First-principles data

| crystal | space group | functional | result |
|---|---|---|---|
| Li2Ag4P6O18·2H2O | #2 | DFT (r2SCAN) | electron occupation of the 4d subshell per silver atom 9.9; occupied Ag 4d band center relative to the valence band maximum -1.25 eV; electron occupation of the 1s subshell per hydrogen atom 0.3; occupied H 1s band center relative to the valence band maximum -7.80 eV; electron occupation of the 3p subshell per phosphorus atom 1.1; occupied P 3p band center relative to the valence band maximum -6.61 eV |
| CaAg2 | P6/mmm | DFT (r2SCAN) | electron occupation of the 4d subshell per silver atom 9.9; normalized first moment of the occupied Ag 4d projected density of states about E_F -4.95 eV |
| rubidium manganese titanium oxide (RbMn2Ti2O7) | #44 | r²SCAN+U | electron occupation of the 4p subshell per rubidium atom 6.0; normalized first moment of the occupied Rb 4p projected density of states about E_F -10.72 eV; electron occupation of the 3d subshell per manganese atom 5.0; normalized first moment of the occupied Mn 3d projected density of states about E_F -4.33 eV; electron occupation of the 3d subshell per titanium atom 2.0; normalized first moment of the occupied Ti 3d projected density of states about E_F -5.05 eV |
| scandium chromium boride (ScCrB4) | #55 | DFT (r2SCAN) | electron occupation of the 3d subshell per scandium atom 1.8; normalized first moment of the occupied Sc 3d projected density of states about E_F -3.36 eV; electron occupation of the 3d subshell per chromium atom 5.0; normalized first moment of the occupied Cr 3d projected density of states about E_F -2.74 eV; electron occupation of the 2p subshell per boron atom 2.6; normalized first moment of the occupied B 2p projected density of states about E_F -4.75 eV |
| CsHIBr | #6 | r²SCAN+rVV10 | electron occupation of the 4p subshell per bromine atom 5.4; occupied Br 4p band center relative to the valence band maximum -1.94 eV |
| Ni3Zn2In intermetallic | #123 | DFT (r2SCAN) | electron occupation of the 5p subshell per indium atom 2.6; normalized first moment of the occupied In 5p projected density of states about E_F -4.30 eV |
| indium telluride (InTe2) | #63 | r²SCAN+rVV10 | electron occupation of the 5s subshell per indium atom 1.2; normalized first moment of the occupied In 5s projected density of states about E_F -5.72 eV; electron occupation of the 5p subshell per indium atom 1.8; electron occupation of the 5s subshell per tellurium atom 1.8; normalized first moment of the occupied Te 5s projected density of states about E_F -11.00 eV; electron occupation of the 5p subshell per tellurium atom 4.2 |
| K2InSi4O10(OH) | P21/m | DFT (r2SCAN) | electron occupation of the 1s subshell per hydrogen atom 0.3; occupied H 1s band center relative to the valence band maximum -4.84 eV; electron occupation of the 3p subshell per silicon atom 0.9; occupied Si 3p band center relative to the valence band maximum -4.58 eV; electron occupation of the 2p subshell per oxygen atom 5.2; occupied O 2p band center relative to the valence band maximum -2.57 eV |
| thallium cadmium hafnium fluoride (TlCdHfF7) | #63 | DFT (r2SCAN) | electron occupation of the 5d subshell per hafnium atom 1.4; occupied Hf 5d band center relative to the valence band maximum -3.42 eV; electron occupation of the 2p subshell per fluorine atom 5.6; occupied F 2p band center relative to the valence band maximum -2.38 eV |
| ZrCd intermetallic | #129 | DFT (r2SCAN) | electron occupation of the 4d subshell per zirconium atom 3.3; normalized first moment of the occupied Zr 4d projected density of states about E_F -1.47 eV; electron occupation of the 4d subshell per cadmium atom 10; normalized first moment of the occupied Cd 4d projected density of states about E_F -9.22 eV |
| YMo2Ga2 intermetallic | #139 | DFT (r2SCAN) | electron occupation of the 4p subshell per gallium atom 2.3; normalized first moment of the occupied Ga 4p projected density of states about E_F -2.79 eV |
| Gd3Ag3Ge2Si | #189 | DFT (r2SCAN) | electron occupation of the 4s subshell per germanium atom 1.4; normalized first moment of the occupied Ge 4s projected density of states about E_F -8.63 eV; electron occupation of the 4p subshell per germanium atom 3.2; normalized first moment of the occupied Ge 4p projected density of states about E_F -2.26 eV; electron occupation of the 3p subshell per silicon atom 3.3; normalized first moment of the occupied Si 3p projected density of states about E_F -2.59 eV |